Computed values

When C22H30MnN12O8 [P-1, #2] is calculated with r2SCAN with spin–orbit coupling, the anisotropy constant K is 0.0031 MJ/m³ and the magnetic anisotropy energy (MAE) is 0.013 meV per magnetic atom. We ran r2SCAN with spin–orbit coupling on Al2Rh4FeSc [P4/mmm, #123] and found that its anisotropy constant K is -0.014 MJ/m³ and its magnetic anisotropy energy (MAE) is -0.0099 meV per magnetic atom. When RhCoAs [Pnma, #62] is calculated with r2SCAN with spin–orbit coupling, the anisotropy constant K is 0.068 MJ/m³ and the magnetic anisotropy energy (MAE) is 0.017 meV per magnetic atom. We ran r2SCAN with spin–orbit coupling on Mn6WV5 [Cmmm, #65] and found that its anisotropy constant K is 0.48 MJ/m³ and its magnetic anisotropy energy (MAE) is 0.044 meV per magnetic atom.